Simulation summary

| Formula | Space group | Case | Method | Remark | Result |
|---|---|---|---|---|---|
| Pd2TiO6 | C2/m | - | r2SCAN | - | K_0 121 GPa |
| H16N4NbO15W4 | P-4, No. 81 | - | r2SCAN | - | difference in reflectivity between polarization directions at a wavelength of 633 nm 11 points; imaginary part of the interband dielectric function averaged over 800–2500 nm 4.8; ⟨σ_abs⟩/V over the 700–1350 nm band for a small sphere in H₂O 43.3 μm² per μm³; ⟨σ_abs⟩/V over the 400–700 nm band for a small sphere in H₂O 4.6 μm² per μm³ |
| MgZn2-type CaCd2 | - | - | r²SCAN, from the optical spectrum | - | plasma frequency ω_p of the free electrons 4.31 eV |
| LiNbO6W | R3, No. 146 | - | r2SCAN | - | modulus of rigidity 47 GPa; Young's modulus E 121 GPa |
| GeO6SiSn | P312, No. 149 | - | r2SCAN | - | net spin moment 0.0 μ_B/atom |
| GeI2Sr2 | P21/m, No. 11 | temperature: 600, bands: hse06, carriers: holes, doping: 19 | r²SCAN's bands fitted to HSE06's (with spin-orbit coupling) | - | band gap used in the calculation (HSE06 with spin-orbit coupling) 0.59 eV |
| C2NbZr | P4/mmm, No. 123 | - | r2SCAN | - | cell volume per atom 12 Å3/atom |
| MnCr2O4 | Fd-3m | temperature: 300, grain: 20, mass of: Cr, mass: 27.0 | Boltzmann equation in the hybrid HSE06, with Cr's mass set to 27 | without scattering by spins | HSE06 phonon thermal conductivity in the b direction at room temperature from Boltzmann transport theory with one element's mass artificially altered 36.03 W m-1 K-1; c-axis κ_L at room temperature (HSE06, phonon BTE, one element's mass modified) 36.03 W m-1 K-1; orientationally averaged lattice thermal conductivity κ_lat with boundary scattering in 20 nm grains and a modified mass for one element (HSE06-BTE, T = 300 K) 9.51 W m-1 K-1 |